DFT results

- BeMnS2 (space group I-42d, #122): r2SCAN meta-GGA formation energy -1.15 eV/atom
- Mo3Ga2 (space group P4/mbm, #127): SOGGA11 formation energy 0.14 eV/atom
- NbTaInC (space group P-3m1): HSE06 hybrid DFT formation energy -0.55 eV/atom
- TiNbO4 (space group C2/m, #12): DFT-LDA (remark: doubtful: it includes the strain energy of another functional's geometry) formation energy -3.24 eV/atom
- CrAu3 (space group I4/mmm, #139): DFT-LDA formation energy 0.12 eV/atom
- Pt2Si3 (space group P-4c2, #116): DFT (PBEsol) formation energy -0.28 eV/atom
- Co6NiGe2Si2 (space group P3m1, #156): SevenNet-l3i5 (machine-learned potential) formation energy -0.30 eV/atom
- BiSe2 (bismuth diselenide) (space group R-3m, #166): r2SCAN meta-GGA (remark: doubtful: it includes the strain energy of another functional's geometry) formation energy -0.14 eV/atom
- Hf2MoSe3Te3 (space group P3m1, #156): HSE06 hybrid DFT (remark: doubtful: it includes the strain energy of another functional's geometry) formation energy -0.86 eV/atom
- Cr2Hf2C3 (space group R3m): AM05 (remark: doubtful: it includes the strain energy of another functional's geometry) formation energy -0.40 eV/atom
- Cd4SSeTe2 (space group I-42m): rVV10 formation energy -0.49 eV/atom
- PtAgCu2 (space group P2/m, #10): optB86b-vdW formation energy -0.01 eV/atom
- Nb3Mn5Co3Zn (space group P3m1, #156): r2SCAN meta-GGA (remark: doubtful) formation energy -0.02 eV/atom
- Cd6SSe3Te2 (space group P3m1, #156): PET-OMAD-S (machine-learned potential) formation energy -0.39 eV/atom
- ScBi2Te4 (space group R-3m, #166): r2SCAN+rVV10 formation energy -0.54 eV/atom
- CdHg3Se3Te (space group Amm2, #38): r2SCAN meta-GGA formation energy -0.34 eV/atom
- Ba2HgMoO6 (space group Fm-3m, #225): HSE06 hybrid DFT formation energy -2.12 eV/atom
- Y2TiCu6 (space group P6/mmm, #191): AM05 (remark: doubtful: it includes the strain energy of another functional's geometry) formation energy -0.02 eV/atom
- Al8N3As4Sb (space group P3m1): TM (remark: doubtful: it includes the strain energy of another functional's geometry) formation energy -0.30 eV/atom
- ZrMg2Ga (space group I4/mmm, #139): RPA@r2SCAN formation energy -0.12 eV/atom
- ZrNiAuSi2 (space group I-4m2, #119): HSE06 hybrid DFT formation energy -0.58 eV/atom
- HfZrV2S4Se4 (space group C2/m, #12): r2SCAN+rVV10 (remark: doubtful: it includes the strain energy of another functional's geometry) formation energy -1.24 eV/atom
- ZnAl4As4S (space group R3m, #160): DFT (PBEsol) formation energy -0.51 eV/atom
- CdV2O4 (space group Cmcm, #63): DFT-LDA (remark: not the ground state; doubtful: it includes the strain energy of another functional's geometry) formation energy -2.20 eV/atom
- TlCrF6 (space group R-3, #148): r2SCAN meta-GGA formation energy -2.54 eV/atom
- AgPbSBr (space group P4/nmm): r2SCAN+rVV10 formation energy -0.29 eV/atom
- BaIn3 (space group Pm-3m, #221): PET-MAD-S 1.6 (machine-learned potential) formation energy -0.36 eV/atom
- sulvanite-type copper vanadium selenide, relaxed from Cmm2: r2SCAN-L (remark: doubtful: it includes the strain energy of another functional's geometry) formation energy -0.53 eV/atom
- MgCrF6 (space group R-3): DFT (PBEsol) formation energy -2.87 eV/atom
- ScBN2 (space group P3m1, #156): r2SCAN meta-GGA formation energy -0.82 eV/atom
- CaRu2BSi2 (space group P4/mmm): DFT-LDA (remark: doubtful: it includes the strain energy of another functional's geometry) formation energy -0.58 eV/atom
- Lu2Ir5B4 (space group Fmmm, #69): SOGGA11 formation energy -0.75 eV/atom